Simulation summary

Si(100)-(2×1), with one F on each dimer atom, surface Si atom (bonded to F and 2 Si, and to C of the adsorbate; 1.4 Å below the adsorbate-free surface's top heavy atom) beside reacted CO2 (inserted into a surface Si-Si bond), coverage 0.85 per nm² | r2SCAN+rVV10 (remark: other products may be lower) | bond length Si-F: 1.60 Å | bond length Si-Si: 2.35 Å | bond length Si-C (to the adsorbate): 1.92 Å
the reactant complex of the gas-phase abstraction Rh(Me-amd)(CO)2 + F → Rh(CH3NC(CH2)NCH3)(CO)2 + HF, doublet; Me-amd: N,N'-dimethylacetamidinate | ωB97X-D3(BJ) | C-H distance (bond that the reaction breaks): 1.10 Å | C-H Mayer bond order (bond that the reaction breaks): 0.93 | F-H distance (bond that the reaction forms): 2.99 Å | F-H Mayer bond order (bond that the reaction forms): 0.00
amorphous oxide of In and Ga in the atomic ratio 2:1, In atom (bonded to 6 O at 2.16 to 2.28 Å), melt-quench model no. 8, without defects | HSE06 on r2SCAN geometries (remark: such values missed their lab check, which had only other elements; a learned potential made the glass; the sign means little, as η is near 1) | quadrupole coupling C_Q of ¹¹⁵In: -130 MHz
C (Fd-3m, no. 227), substitutional sulfur atom adjacent to a substitutional sulfur atom, charge -1, spin 1/2, about Cs symmetry, nucleus: C with 4 C at 1.48 to 1.56 Å, 2.43 Å from the atom with the most spin, mean of 2 alike | DD-PBE0 on HSE06 geometries | isotropic ¹³C hyperfine coupling a: 33.7 MHz | axial ¹³C hyperfine coupling b (A∥ = a + 2b): 1.69 MHz | net spin on the atom (in its Voronoi cell): 0.014 electrons
Ge(100)-(2×1), with one Cl on each dimer atom, etch step Br(g) → Br (on the site's own Ge), with none of the surface's bonds parted (the first reaction of Br• near the Ge-Ge dimer bond of (*Ge)2(*GeCl)GeCl), 1.28 nm² cell | RPBE//r2SCAN+rVV10 (remark: r2SCAN+rVV10 missed its lab check on barriers; a barrierless path may exist; another bond may react more easily; its electronic state is in doubt; semilocal DFT tends to lower or remove radicals' barriers; the etchant has already bound at the start; the saddle may be that of another motion) | activation barrier (from the start of the path): 0.06 eV
thermal ALD of Pt on Pt(111) from Pt(acac)2, then NH3, then H2, doses: 10 Pa for 2 s then 100 Pa for 10 s then 100 Pa for 10 s, with 5 s purges, acac: acetylacetonate | a mean-field microkinetic model on optB88-vdW//rev-vdW-DF2 (worse than guessing on published processes) (remark: this model missed its lab check; the model has no sink for the precursor's carbon, so any that stays limits growth; no sign that the precursor is stable; the window has gaps) | highest temperature of the ALD window (scanned from 50 to 400 °C): 350 °C
Ru substituting for Al at the coincidence interface of Al3Sc(111) with O-terminated α-quartz SiO2(0001), most stable site, one solute atom per 0.87 nm², matched at 3:4 surface cells, rotated by 30°, SiO2 strained by 1.7% and 1.7% | r2SCAN meta-GGA (remark: an idealized interface, with no sites tried inside the SiO2; the partner has distorted; a lower structure may exist) | shortest Ru-Al distance from the solute: 2.34 Å | Voronoi volume of the Ru solute: 15.3 Å³
Al3Sc (Pm-3m, no. 221), L1_2 structure, at 2 GPa hydrostatic tension, uniaxial tension along [100], other stresses relaxed, stress and strain measured from the hydrostatically stretched state | DFT (PBEsol) (remark: not checked against measurements; in r2SCAN an instability sets in before the peak) | ideal tensile strength (first peak of the true stress): 16.5 GPa | engineering tensile strain at the peak stress: 27.5 %